DFT results

When Pd adatom at a close-packed Ag(100) step is calculated with r2SCAN+rVV10, the distance to the nearest Ag atom (at the step's foot) is 2.66 Å, the Bader charge (at the step's foot) is -0.23 e and the magnitude of its Hirshfeld spin moment (at the step's foot) is 0.00 μB.